Within optB88-vdW, LiS (space group Fmmm) is found to have a m<sub>e</sub>* of 0.56 m₀. Within DFT (r2SCAN), SnGe<sub>2</sub> (space group Pmm2) is found to have a density of states within about 0.4 eV of the Fermi energy of 0.065 states/eV per atom.